First-principles data

r2SCAN+D3(BJ)-ATM predicts that InAgOTe (#156) has a formation energy of -0.46 eV/atom. PBEsol gives CoPtSi2 (#123) a formation energy of -0.35 eV/atom. r2SCAN gives Li2TaNbO6 (#5) a formation energy of -2.85 eV/atom. SevenNet-l3i5 (machine-learned potential) gives Ba3Nb2SnO9 (Cmmm) a formation energy of -2.56 eV/atom. PBE gives BiCrO3 (R32) (remark: doubtful: it includes the strain energy of another functional's geometry) a formation energy of -1.32 eV/atom. SCAN gives GeSi9 (#160) (remark: doubtful: it includes the strain energy of another functional's geometry) a formation energy of 0.01 eV/atom. r2SCAN gives Al2InGaO6 (#187) a formation energy of -2.23 eV/atom. LDA gives KBaHfNbO6 (#216) (remark: doubtful: it includes the strain energy of another functional's geometry) a formation energy of -3.32 eV/atom. PET-OMAD-S (machine-learned potential) gives Ba2Hf2SiCl5 (#71) a formation energy of -1.59 eV/atom. PET-MAD-S 1.6 (machine-learned potential) gives Ti2SeS (#44) a formation energy of -1.47 eV/atom. SevenNet-l3i5 (machine-learned potential) predicts that Ti2N2O (#139) has a formation energy of -1.96 eV/atom. PET-OMat-S (machine-learned potential) gives Ba2SbNbTe6 (#164) a formation energy of -0.71 eV/atom. MACE-MPA-0 (machine-learned potential) gives Ni6GeSi2 (P-62m) a formation energy of -0.46 eV/atom. PET-OMat-S (machine-learned potential) predicts that InBNAs (P3m1) (remark: doubtful: it includes the strain energy of another functional's geometry) has a formation energy of 0.41 eV/atom. PET-OMAD-S (machine-learned potential) gives In2Ga2SSe3 (#156) (remark: doubtful: it includes the strain energy of another functional's geometry) a formation energy of -0.51 eV/atom. PBEsol predicts that CuYOS (#160) has a formation energy of -1.95 eV/atom.